When a neutral Nb vacancy (site 1 of 2) in Ta2Nb4C3N3 (P-3m1) (48-atom cell) is calculated with r2SCAN meta-GGA, the mean outward relaxation of the nearest neighbours around the defect is 0.034 Å and the largest host-atom relaxation distance is 0.149 Å.